- lead diselenide (I4/mcm, #140), (1 1 0)-oriented surface, terminated by a half-occupied layer of Pb over Se: r2SCAN+rVV10 outward relaxation of surface Pb atoms relative to the slab center -0.39 Å
- Sr3Se2S (Immm, #71), (0 0 1)-oriented surface, terminated by a half-occupied layer of SrS over Sr: r2SCAN+rVV10 outward relaxation of surface Sr atoms relative to the slab center -0.19 Å, outward relaxation of surface S atoms relative to the slab center -0.12 Å